Computed values

r2SCAN run on Ba2HfRuO6 (#123), +1.6% biaxial strain in the (001) plane (remark: not the ground state) finished: out-of-plane strain ε_⊥ for the (001) orientation = -1.080 %